Calculated properties

| Formula | Symmetry | System | Theory | Remark | Substitutional energy [eV] |
|---|---|---|---|---|---|
| SrAg2SiTe4 | No. 23 | Ga(Si) defect, sublattice concentration 1/4 | hybrid DFT (HSE06) | doubtful: it includes the strain energy of another functional's geometry | -0.57 |
| TiGe3O8 | No. 47 | Ga(Ge) defect (site 2 of 3), sublattice concentration 1/9 | r2SCAN+rVV10 | - | 1.28 |
| chalcopyrite zinc silicon phosphide | - | Br(P) defect, sublattice concentration 1/16 | hybrid DFT (HSE06) | doubtful: it includes the strain energy of another functional's geometry | 2.36 |
| strontium orthostannate | No. 64 | Te(Sn) defect, sublattice concentration 1/4 | r2SCAN+D3(BJ)-ATM | doubtful: it includes the strain energy of another functional's geometry | 3.68 |
| Ga2Al4N3P3 | No. 8 | Fe(Ga) defect (4-fold site), sublattice concentration 1/4 | DFT (LDA) | doubtful: it includes the strain energy of another functional's geometry | 1.71 |
| MnFeSi2 | P4/mmm | Co substituting for Fe, 1 in 8 | optPBE-vdW | doubtful: it includes the strain energy of another functional's geometry | -0.20 |
| Nb6PtAg | Pm-3 | Cu substituting for Pt, 1 in 4 | hybrid DFT (HSE06) | doubtful: it includes the strain energy of another functional's geometry | 2.53 |
| In4SnSe8 | No. 160 | I(Se) defect (next to 3 In), sublattice concentration 1/16 | MACE-MPA-0 (machine-learned potential) | - | -0.43 |
| Rh3Zn | No. 166 | In(Zn) defect (site 2 of 2), sublattice concentration 1/9 | hybrid DFT (HSE06) | doubtful: it includes the strain energy of another functional's geometry | -0.12 |
| Sr5Ge3 | No. 140 | As(Ge) defect (9-fold site), sublattice concentration 1/12 | MACE-MPA-0 (machine-learned potential) | - | -0.95 |
| orthorhombic LaTiO3 | Pnma | Sr substituting for La, 1 in 8 | DFT-PBEsol | - | -0.23 |
| SrSnSeTe | No. 25 | La(Sr) defect, sublattice concentration 1/8 | DFT-PBEsol | - | 0.23 |
| CaIr2Sn2 | No. 67 | Zr(Ca) defect, sublattice concentration 1/6 | MACE-MPA-0 (machine-learned potential) | - | 0.95 |
| cadmium silicon phosphide chalcopyrite | - | Sb(P) defect, sublattice concentration 1/16 | r2SCAN+D3(BJ)-ATM+SOC | doubtful: it includes the strain energy of another functional's geometry | 1.09 |
| Pd3Bi3Sb | R-3 | Pb substituting for Bi, 1 in 12 | hybrid DFT (HSE06) | doubtful: it includes the strain energy of another functional's geometry | -0.05 |
| ordered Sn0.5Ge0.5Se2 | No. 1 | Te(Se) defect (site 3 of 4), sublattice concentration 1/24 | hybrid DFT (HSE06) | doubtful: it includes the strain energy of another functional's geometry | 0.42 |
| K4BeAs2 | No. 166 | Se(As) defect, sublattice concentration 1/8 | PET-OMAD-S (machine-learned potential) | - | -1.26 |
| Co2Al5 | No. 194 | Sn(Al) defect (next to 10 Al and 3 Co), sublattice concentration 1/20 | r2SCAN+rVV10 | - | 1.19 |
| rock-salt indium(III) arsenide | - | Hf(In) defect, sublattice concentration 1/16 | hybrid DFT (HSE06) | doubtful | -1.87 |
| In3AlAs2Sb2 | No. 160 | Ga(In) defect (next to 1 As and 3 Sb), sublattice concentration 1/12 | DFT (r2SCAN) | - | -0.17 |
| VW3Cr4 | No. 123 | Ti(V) defect, sublattice concentration 1/4 | MACE-MPA-0 (machine-learned potential) | - | 0.19 |
| Sr2Ir2InSi | No. 99 | Ba(Sr) defect (9-fold site), sublattice concentration 1/8 | DFT-PBEsol | - | 0.20 |
| tetragonal strontium hafnate | No. 140 | Rb(Sr) defect, sublattice concentration 1/8 | DFT-PBEsol | - | 4.69 |
| InAl3B4As8 | No. 8 | S(As) defect (site 6 of 8), sublattice concentration 1/24 | PET-MAD-S 1.6 (machine-learned potential) | - | 0.25 |
| Pt3In2 | P63/mmc | Bi substituting for Pt, 1 in 24 | DFT (r2SCAN) | - | 2.08 |
| Pt2Si | P31m | Pb substituting for Si (site 1 of 2), 1 in 9 | DFT (r2SCAN) | - | 3.03 |
| In5Ga2P5As2 | Cm | Zn substituting for Ga (next to 4 P), 1 in 6 | DFT (r2SCAN) | doubtful | 0.82 |
| MgHOF | Pnma | P substituting for O, 1 in 8 | DFT (r2SCAN) | - | 7.31 |
| Sr3MnN3 | No. 63 | Cd(Mn) defect, sublattice concentration 1/4 | DFT-PBEsol | - | 2.34 |
| Ag2O3 | Fdd2 | Sc substituting for Ag, 1 in 12 | DFT-PBEsol | - | -8.28 |
| ordered W0.5Mo0.5Te2 | - | Cr(W) defect in a sheet, sublattice concentration 1/6 | DFT-PBEsol | - | 0.08 |
| WCl4 | C2/m | Br substituting for Cl (site 1 of 3), 1 in 24 | OFR2 | doubtful: it includes the strain energy of another functional's geometry | 0.35 |